First-principles data

r2SCAN+rVV10 gives B2H6 adsorbed on dried amorphous SiO2 surface exposing strained Si sites (free OH density 1.4 nm⁻²) (1.45 nm² cell) (remark: one patch of a glass that a learned potential made; the slab has a lower form) a closest H···H contact between the adsorbed molecule and the surface of 2.00 Å and a net molecular charge in the adsorbed state (Bader partitioning) of 0.01 e.
r2SCAN+rVV10 gives tricarbonyl(1,3-cyclohexadiene)ruthenium adsorbed on Si(100)-(2×1), with one H on each dimer atom (1.18 nm² cell) a closest H···H contact between the adsorbed molecule and the surface of 2.16 Å.
r2SCAN+rVV10 gives (cyclopentadienyl)tris(dimethylamido)hafnium adsorbed on a full inhibitor layer of pivalic acid (bound by tBuCOOH + OH* → C5H9O2* + H2O; 3.3 per nm²), less one molecule per cell, on OH-terminated amorphous HfO2 (6.7 OH nm⁻²) (1.19 nm² cell) (remark: one patch of a glass that a learned potential made) a closest H···H contact between the adsorbed molecule and the surface of 1.99 Å, a Δz of the precursor's Hf from the undisturbed layer's top heavy atom, positive above it of -0.5 Å and a net molecular charge in the adsorbed state (Bader partitioning) of 0.01 e.